DFT results

At the PBEsol, with HSE06's band energies level, alpha-ZrNI (carriers: electrons) shows a best-axis electron mobility from a full-matrix-element calculation of 130 cm² V⁻¹ s⁻¹, an n-type weighted mobility μ<sub>n</sub>(m<sub>d</sub>*/m<sub>0</sub>)^(3/2) of 100 cm² V⁻¹ s⁻¹, an electron transport relaxation time τ<sub>e</sub> of 20 fs, an n-type Seebeck coefficient magnitude predicted by that model for 10¹⁸ carriers/cm³ of 430 μV/K, an acoustic phonon contribution to electron resistivity (to the nearest 5%) of 0.00 % and an electron density-of-states effective mass (HSE06) of 1.20 m₀.
According to r2SCAN, Zn<sub>2</sub>Sn<sub>3</sub>O<sub>8</sub> in C2/m has an elastic shear modulus of 54 GPa and a modulus of elasticity of 144 GPa.
According to r2SCAN, the (001) facet of RuBe<sub>3</sub> in Pmmn has a surface energy σ of 2.0 J/m2.
At the r2SCAN level, ScHfZrN<sub>3</sub> in P3m1 shows a total magnetic moment per atom of 0.0 μ_B/atom.
According to Boltzmann equation in r²SCAN, Y2InGa3O9 in P63cm (temperature: 300) has an average κ<sub>L</sub> (r2SCAN, 300 K) of 10.5 W/(m·K), a minimum over directions of the lattice thermal conductivity κ<sub>l</sub> at room temperature from r2SCAN Boltzmann transport of 9.28 W/(m·K), a κ<sub>L</sub> anisotropy (max/min) at room temperature from the r²SCAN phonon BTE of 1.40, an average phonon broadening relative to mode frequency at room temperature from the BTE with the r2SCAN functional of 2.64 % and an off-diagonal fraction κ<sub>OD</sub>/κ<sub>L</sub> at room temperature (BTE, r2SCAN) of 6.75 %.
At the r2SCAN level, the (10-1) surface of In2Ga3O7 in C2/m shows a surface energy σ of 0.6 J/m2.
At the r2SCAN level, CdZnBr<sub>4</sub> in I4<sub>1</sub>cd shows a cell volume per atom of 33 Å³/atom.
According to r2SCAN, Ca<sub>7</sub>YPd<sub>8</sub> in Pmm2 has a cell volume per atom of 23 Å³/atom.
According to r²SCAN+rVV10, In4Ge4O13F in Imm2 has a cell volume per atom of 11 Å³/atom.
At the r2SCAN level, Ti<sub>6</sub>Ta<sub>5</sub>NbN<sub>14</sub> in P1 shows an E<sub>f</sub> of -1.6 eV/atom.
According to r2SCAN, the (112) surface of LiInSn2 in P4/mmm has an electron work function of 4.0 eV.
At the DD-r²SCANH level, Ca5Ti4O13 in Cmc21 shows a theoretical E<sub>gap</sub> of 4.5 eV.
According to r2SCAN, MgBeGeO<sub>4</sub> in Pnma (temperature: 300) has a phonon thermal conductivity κ<sub>ph</sub> in the direction where it is highest, from the Boltzmann equation with r2SCAN at room temperature of 20.20 W/(m·K), an isotope-pure κ<sub>ph</sub> at room temperature, averaged over directions (BTE, r2SCAN) of 17.35 W/(m·K), a 4-phonon to total scattering rate ratio for heat-carrying modes (phonon BTE, r2SCAN, 300 K) of 2.7 %, a phonon mean free path at 50% cumulative lattice thermal conductivity at room temperature (BTE, r2SCAN) of 56.1 nm, an a-axis lattice thermal conductivity at room temperature (r2SCAN, phonon BTE) of 10.56 W/(m·K) and a lattice thermal conductivity along the b axis at room temperature (BTE, r2SCAN) of 20.20 W/(m·K).
At the r²SCAN+rVV10 level, the (110) surface of Cs2HgZn2SiTe6 in C2/c shows a surface energy σ of 0.3 J/m2.
At the r2SCAN level, ZrTi<sub>3</sub>N<sub>4</sub> in Cmmm shows a cell volume per atom of 10 Å³/atom.
At the r²SCAN+rVV10 level, LiBi3S5 in P-1 shows a crystal density of 5.88 g/cm³, an energy relative to competing phases of 32 meV atom⁻¹ and a cohesive energy per atom of 3.35 eV/atom.